DFT results

[HSE12s] Bi2Ba5O2 (C2/m), selenium substitutional on bismuth, 1 in 8: theoretical largest energy gap near the Fermi level = 0.902 eV, theoretical occupied-unoccupied gap = 0.184 eV, total spin magnetic moment of the cell = 1 μB, maximum local spin moment = 0.032 μB
[LDA] Heusler AlNi2Ta(110), 10.5 Å film: mean density of states in a window of roughly ±0.2 eV centred on E_F = 0.657 states/eV per atom
[EAM (force field)] Pd2Cu3AuPt2 (Fmmm): transverse wave speed c_T in a polycrystalline solid = 1.873 km s⁻¹, Debye temperature from elastic constants = 262.3 K
[PBEsol] Zn4CdSe4Te(100) (I-4m2), 8.2 Å film: electron affinity (EA) = 3.9 eV
[r2SCAN] LaIrSbO6 (P312), (11-20) surface, 10.6 Å film: IP = 5.3 eV
[PBEsol] 211 MAX phase AlV2C, selenium substitutional on carbon, 1 in 8: mean density of states in a window of roughly ±0.4 eV centred on E_F = 0.626 states/eV per atom
[mBEEF] Mo3TiTe8 (P-6m2), neutral tellurium vacancy (site 1 of 4), 36-atom cell, from the pure elements (remark: doubtful: it includes the strain energy of another functional's geometry): defect formation energy = 2.0 eV
[r2SCAN+D3(BJ)+SOC] YAuSi (P31m), neutral Y vacancy, 27-atom cell: mean density of states in a window of roughly ±0.4 eV centred on E_F = 0.329 states/eV per atom
[PBEsol] HgZn2MgTe4 (I-4): electron band mass = 0.08 mₑ
[r2SCAN] MoYO3(100) (Pnma), 8.8 Å film (remark: not the ground state): electron affinity (EA) = 3.0 eV
[AM05] SnCu2SrSb2 (P-3m1), phosphorus substitutional on antimony, 1 in 8: mean density of states in a window of roughly ±0.4 eV centred on E_F = 0.215 states/eV per atom
[HSE06] Ni2TiHf, (11-20) surface slab, about 8 Å thick (on the ordered crystal's own axes), with Co for the outermost Ni: theoretical bandgap energy = 0.0 eV
[BEEF-vdW] BaBS3 (P1), Y substituting for Ba (10-fold site), 1 in 6: total spin magnetic moment of the cell = 0.995 μB, maximum local spin moment = 0.131 μB
[PBEsol] ScCu6O8 (Fm-3m), neutral O vacancy, 30-atom cell, from the pure elements: defect formation energy = 2.2 eV
[PBEsol] InPd2Sb (P21/c): theoretical bandgap energy = 0.0 eV
[r2SCAN] enargite-type Cu3SbS4, indium substitutional on copper (site 2 of 2), 1 in 12: unit-cell parameter a = 7.609 Å, cell parameter along the b axis = 6.596 Å, length of lattice vector c = 6.363 Å, mean distance between the dopant and its 4 nearest neighbours = 2.482 Å, volume change per atom = 3.134 %